crystal  case  functional  remark  E_a(molecular desorption, 250 °C) in the Arrhenius rate law [eV]  common logarithm of k_des in s⁻¹ for the molecularly adsorbed species leaving intact at 150 °C  common logarithm of k_des in s⁻¹ for the molecularly adsorbed species leaving intact at 250 °C  common logarithm of k_des in s⁻¹ for the molecularly adsorbed species leaving intact at 350 °C
a-HfO2 slab with 6.7 surface OH per nm²  (cyclopentadienyl)trimethoxohafnium adsorbed on a full inhibitor layer of acetic acid (bound by AcOH + OH* → C2H3O2* + H2O; 6.7 per nm²), less one molecule per cell,, 1.19 nm² cell  transition-state theory on ωB97M-V//r²SCAN+rVV10  not checked against measurements; one patch of a glass that a learned potential made; with estimated vibrations  0.95  6.9  9.1  10.6